First-principles data

Crystal & Symmetry & System & Functional & Remark & Result \\
\hline
La6GeAs3S2 & P-1 & - & BEEF-vdW & - & D(E) averaged from about 0.4 eV below to about 0.4 eV above EF 0.324 states/eV per atom \\
orthorhombic AgC2N3 (silver(I) dicyanamide) & Pnma, No. 62 & point defect As(C) (site 2 of 2), 1 in 16 & DD-PBE0 & doubtful & computed largest spacing between adjacent energy levels near the Fermi level 2.439 eV \\